Ni11AsSi4 (space group #123), middle dopant pair | LDA (remark: doubtful: it includes the strain energy of another functional's geometry) | pair interaction energy (negative = attractive): 0.287 eV